We ran DFT-r2SCAN on an O atom (bonded to 2 In and 1 Ga; 2.56 Å from the defect) at interstitial H (charge +1; as a hydroxyl; nearest metals Ga at 2.4 Å, In at 2.6 Å, In at 2.7 Å, In at 3.0 Å and Ga at 3.1 Å) in amorphous InGaO_x (In/Ga = 1/2) (remark: such values missed their lab check; a learned potential made the glass) and found that its ¹⁷O quadrupolar coupling constant C_Q is 5.63 MHz and its quadrupolar asymmetry parameter η_Q is 0.10.
When an O atom (neighbours Zn at 1.88 Å (which has 3 O), Ga at 1.94 Å (4 O), Zn at 2.13 Å (5 O), Zn at 2.15 Å (4 O); 2.12 Å from the defect) at an O vacancy (charge +2; the missing O was bonded to 4 Zn; nearest metals Zn at 1.9 Å, Zn at 2.0 Å, Zn at 2.3 Å, Zn at 2.4 Å and Ga at 2.9 Å) in amorphous Ga-Zn oxide (Ga:Zn = 1:5) is calculated with LAK on r2SCAN geometries (remark: such values missed their lab check; a learned potential made the glass), the ¹⁷O quadrupolar coupling constant C_Q is -1.84 MHz and the quadrupolar asymmetry parameter η_Q is 0.57.
When an O atom (bonded to 3 In; 3.83 Å from the defect) at an O vacancy (charge +2; the missing O was bonded to 4 In; nearest metals In at 2.2 Å, In at 2.6 Å, In at 2.7 Å, In at 2.8 Å and In at 3.6 Å) in amorphous In2O3 is calculated with LAK on r2SCAN geometries (remark: such values missed their lab check; a learned potential made the glass; includes a lasting rearrangement of the glass), the ¹⁷O quadrupolar coupling constant C_Q is 4.95 MHz.
We ran DFT-r2SCAN on an O atom (bonded to 2 Ga; to 3 Ga without the defect; 2.19 Å from the defect) at interstitial H (charge -1; as a hydroxyl; nearest metals Ga at 2.4 Å, Ga at 2.6 Å, Ga at 2.9 Å, Zn at 3.0 Å and Ga at 3.1 Å) in amorphous GaZnO_x (Ga/Zn = 2/1) (remark: such values missed their lab check; a learned potential made the glass; metals trap two of the electrons) and found that its ¹⁷O quadrupolar coupling constant C_Q is -5.10 MHz and its quadrupolar asymmetry parameter η_Q is 0.66.